Calculated properties

[hybrid DFT (HSE06)] A15 Cr3Ge: density of states within about 0.4 eV of the Fermi level = 0.522 states/eV per atom
[DFT-PBEsol] In2MnZr6 (P-62m), neutral In_{Zr} defect (14-fold site), periodic cell with 27 atoms: density of states within about 0.4 eV of the Fermi level = 1.036 states/eV per atom
[r²SCAN+D4] Al2GaSb3 (Cc) (remark: doubtful: it includes the strain energy of another functional's geometry): formation energy = -0.22 eV/atom
[AM05] Au2Ca3Sr4 (C2/m): formation energy = -0.35 eV/atom
[HSE03+SOC] AgNbTaS4 (P3m1), two-dimensional (2D) nanosheet, layer count 2: density of states within about 0.2 eV of the Fermi level = 0.326 states/eV per atom
[r²SCAN+rVV10] Co3Se4O10Cl2 (C2/m), neutral V_{O} defect (site 2 of 3), periodic cell with 38 atoms: net spin moment of the cell = 18 μB, largest spin moment on one atom = 2.636 μB
[MS-PBEl] ordered In0.125Ga0.625Al0.25N (C222), neutral N_{Ga} defect (site 2 of 3), 32-atom supercell, referenced to the pure elements (remark: doubtful: it includes the strain energy of another functional's geometry): formation energy = 6.97 eV
[r²SCAN+rVV10] PtCoFe14 (Pm-3m), neutral Pt_{Fe} defect (site 3 of 3), periodic cell with 32 atoms: density of states within about 0.4 eV of the Fermi level = 0.486 states/eV per atom, spin polarisation near the Fermi level = -45.34 %, net spin moment of the cell = 78.56 μB, largest spin moment on one atom = 2.944 μB
[PET-OMat-S (machine-learned potential)] Hf2Cu2Ga (P4/mbm), neutral Cu interstitial, 30-atom cell, from the pure elements: formation energy = 0.53 eV
[BLYP] Pd2Nb (Immm), (010) surface, 11.7 Å thick film: density of states within about 0.2 eV of the Fermi level = 0.862 states/eV per atom
[r²SCAN+D3(BJ)] InAg4 (R-3m): calculated band gap = 0.00 eV
[MACE-MPA-0 (machine-learned potential)] Al2Ni3 (Fdd2), (100) surface, 8.4 Å thick film: surface energy = 1.94 J/m2
[DFT (r2SCAN)] PtRuNb14 (Cmmm), neutral V_{Nb} defect (site 2 of 6), 32-atom supercell, referenced to the pure elements: formation energy = 3.12 eV
[SOGGA] Ga2Se2Te (I4_1md), Pt_{Ga} defect, 1/16 substitution: net spin moment of the cell = 0.999 μB, largest spin moment on one atom = 0.314 μB
[DFT (r2SCAN)] Au4Yb (C2/m), Cd_{Au} defect, 1/24 substitution: lattice constant a = 9.423 Å, lattice constant b = 4.286 Å, lattice constant c = 6.666 Å, mean distance from the doped site to its 12 nearest neighbours = 3.012 Å, change in volume per atom = 0.519 %
[DFT (r2SCAN)] InZr3N2 (P6_3/mmc), neutral V_{Zr} defect (3-fold site), 36-atom supercell, referenced to the pure elements: formation energy = 2.52 eV
[DFT-PBEsol] SmVO4 (samarium vanadate), (101) slab, approximately 9 Å thick, with S on the outermost O sites: density of states within about 0.2 eV of the Fermi level = 1.131 states/eV per atom, spin polarisation near the Fermi level = 100 %, largest spin moment on one atom = 4.964 μB
[MACE-MPA-0 (machine-learned potential)] CaRhN (P42/mmc), neutral Rh vacancy, 24-atom cell, from the pure elements: formation energy = 1.22 eV
[DFT (LDA)] VHf2S4Se2 (P-3m1), neutral Hf_{V} defect, periodic cell with 36 atoms: density of states within about 0.4 eV of the Fermi level = 0.264 states/eV per atom, spin polarisation near the Fermi level = 60.26 %, net spin moment of the cell = 3.108 μB, largest spin moment on one atom = 1.128 μB
[DFT (r2SCAN)] MnSr2Ge2OS6 (P-42_1m), Sb_{Ge} defect, 1/8 substitution (remark: not the ground state): lattice constant a = 9.564 Å, lattice constant c = 6.268 Å, mean distance from the doped site to its nearest neighbour = 2.160 Å, change in volume per atom = 1.308 %
[r²SCAN+D3(BJ)] Cd5MgS6 (R3), Zn_{Cd} defect (site 3 of 3), 1/20 substitution: substitution energy = -0.22 eV
[DFT (r2SCAN)] PtSbSe (Pmn21), (010) surface, 10.3 Å film: surface energy = 1.30 J/m2
[vdW-DF-cx] RhPO5 (C2/c), neutral O vacancy (site 2 of 3), 28-atom cell, from the pure elements (remark: doubtful: it includes the strain energy of another functional's geometry): formation energy = 2.03 eV
[HISS] zinc-blende BP (F-43m): calculated widest gap near the Fermi level = 2.330 eV, calculated gap between filled and empty levels = 2.330 eV; vs experiment: band gap = 2.0 eV (298 K)